First-principles data

| crystal | symmetry | case | method | remark | result |
|---|---|---|---|---|---|
| monoclinic HfO2 | - | substitutional iron on the hafnium site, total magnetic moment 5 μB for q = -1 and 4 μB for q = -2 | HSE06 | from an extrapolated curve; such barriers missed their lab check, and real ones can be far lower | Eb,n (classical, CC diagram, q = -1 before capture) 0.41 eV |
| β-N4Si3 | P63/m | interstitial titanium atom, M_tot = 2 μ_B at q = 0, M_tot = 1 μ_B at q = -1, metastable state at q = 0 | DD-r2SCAN | one charge is never the lowest (negative U); such barriers missed their lab check, and real ones can be far lower | Eb,n (classical, CC diagram, q = 0 before capture) 1.90 eV; electron capture barrier from Marcus theory (initial charge state 0) 0.67 eV |